Computed values

Formula  Case  Functional  Remark  Result
one Ca atom on free-standing monolayer 1H-TaS2 with O in place of one S of the upper face  where it lands from above  rev-vdW-DF2  the same calculation in r2SCAN+rVV10 missed its lab check  z − z<sub>mid</sub>, with z<sub>mid</sub> the mid-plane of the sheet 2.88 angstrom
one Nb atom on a free-standing 1H-MoSe<sub>2</sub> sheet with a MoSe3 vacancy complex cut from the top side, three Se neighbours of the missing Mo being absent  transition state for permeation through the layer  r2SCAN+rVV10  -  z − z<sub>mid</sub>, with z<sub>mid</sub> the mid-plane of the sheet 0.20 angstrom; Bader charge of Nb 1.21 e; local magnetic moment on the Nb atom from Hirshfeld partitioning 0.14 μB; N↑ − N↓ 1 μB; shortest Nb-Se distance 2.52 angstrom; shortest Nb-Mo distance 2.77 angstrom
one C atom on free-standing monolayer h-BN with a Stone–Wales defect  incident from the upper side and resting where it lands, relaxed defect with inequivalent faces  r2SCAN+rVV10  bonds of the sheet break open; the atom heals the defect  guest height above the sheet's central plane 0.05 angstrom; Bader charge on C -1.02 e; magnetic moment in the PAW sphere of C 0.13 μB; nearest-neighbor distance from guest C to sheet N 1.37 angstrom; nearest-neighbor distance from guest C to sheet B 1.50 angstrom; maximal single-atom displacement in the host sheet 1.70 angstrom
Sc adatom on a free-standing h-BN monolayer with a 21.8° 5-7 grain boundary with N-N bonds  transition state for permeation through the layer  r2SCAN+rVV10  the highest hop lies on one face, not in the crossing  z − z<sub>mid</sub>, with z<sub>mid</sub> the mid-plane of the sheet 2.07 angstrom; Bader charge of Sc 0.48 e; local magnetic moment on the Sc atom from Hirshfeld partitioning 2.21 μB; N↑ − N↓ 3 μB; shortest Sc-N distance 2.44 angstrom; shortest Sc-B distance 2.65 angstrom